- InAlTe3 (space group Cc): r2SCAN+rVV10 (remark: without LO-TO splitting) highest zone-center phonon 348 cm-1
- CuAgSr2S2F2 (space group P-4m2, No. 115): r²SCAN (remark: has imaginary modes; without LO-TO splitting) highest zone-center phonon 320 cm-1
- Mg(H2PO4)2·2H2O (space group P21/c, No. 14): r2SCAN+rVV10 (remark: without LO-TO splitting) highest zone-center phonon 3406 cm-1
- HfNb3(PO4)6 (space group R3): r²SCAN (remark: has imaginary modes; without LO-TO splitting) highest zone-center phonon 1258 cm-1